## AgCuBi [I4/mmm], +2.4% uniaxial strain along [100], other dimensions held
r²SCAN results
mean distance to the nearest neighbour: 2.737 Å
shortest distance from Ag to its first shell of neighbours: 2.660 Å
longest distance from Ag to its first shell of neighbours: 3.109 Å